DFT results

Calculations on a neutral missing Sb atom (VSb) (next to 3 Ga and 1 In) in GaIn2SbAs2 (space group P3m1, #156) (supercell size: 36 atoms) with r2SCAN+rVV10 (remark: doubtful) yield a total spin magnetic moment of the cell of 1 μ_B. With rSCAN, we obtain for a (0001)-oriented surface of dhcp Al (space group P63/mmc, #194) (film thickness 4.6 Å) an electronic density of states near the Fermi level (within about 0.2 eV) of 0.569 states/eV per atom. Calculations on a (001)-oriented surface of orthorhombic NiSi (space group Pnma, #62) (film thickness 8.4 Å) with DFT-PBE yield a mean nearest-neighbor separation of 2.277 Å, a z_max − z_min of the slab's atomic positions of 6.944 Å and a minimum interatomic distance of 2.243 Å. With rev-vdW-DF2, we obtain for a neutral missing Te atom (VTe) (next to 3 As and 3 Ge) in Ge2SbAsTe5 (space group P3m1, #156) (supercell size: 36 atoms) a mean radial shift ⟨Δr⟩ of the defect's first neighbours (negative if inward) of -0.035 Å and a maximum atomic displacement in the host lattice of 0.199 Å. With DFT (LDA), we obtain for substitutional Se (SeS) in S (space group P3221, #154) (substituted fraction x = 1/27) a calculated widest gap in the density of states around EF of 2.142 eV and a calculated energy gap between occupied and unoccupied states of 2.142 eV. In experiments on undoped S (native sulfur, Fddd), the band gap is 2.6 eV (approximate). With DFT-PBE, we obtain for a (001)-oriented surface of galena (PbS) (film thickness 11.8 Å) an ionization potential of 4.48 eV. As measured, PbS (Fm-3m) has an ionisation energy of 5 eV (photoemission threshold). Calculations on BiSb3SeTe5 (space group Cm) with PBE+D3(BJ) yield a lattice parameter a of 7.379 Å, a b of 4.261 Å, a c-axis lattice parameter of 19.90 Å, a calculated density of 6.907 g/cm³, a mean nearest-neighbor separation of 3.021 Å and a mean interatomic distance between selenium and its 6 nearest neighbouring atoms of 3.042 Å. Calculations on a (11-20)-oriented surface of wurtzite ZnS (film thickness 9.5 Å) with DFT-PBEsol yield an ionization potential of 6.14 eV. Measurements on ZnS (phase not stated) find an ionisation energy of 7.5 eV (photothreshold). With DFT-PBEsol, we obtain for a (10-10)-oriented surface of LiC6 (space group P6/mmm, #191) (film thickness 7.5 Å) a mean nearest-neighbor separation of 1.488 Å, a z_max − z_min of the slab's atomic positions of 6.112 Å and a minimum interatomic distance of 1.293 Å. With PET-MAD-S 1.6 (machine-learned potential), we obtain for a neutral Ca-on-Pb antisite in CaPbB4C4 (space group I422) (40-atom cell, from the pure elements) a defect formation enthalpy ΔHf of -3.99 eV. Calculations on AlGa4AsP3Sb (space group Cm, #8) with SevenNet-l3i5 (machine-learned potential) yield a polycrystalline longitudinal sound velocity of 5.072 km/s, a transverse acoustic velocity vT in polycrystalline form of 2.825 km/s and a Debye temperature from elastic constants of 329.7 K. Calculations on a (11-20)-oriented surface of Mg2PBr (space group R3m, #160) (film thickness 16.9 Å) with PBE+D3(BJ) yield a calculated smallest direct gap of 0.863 eV.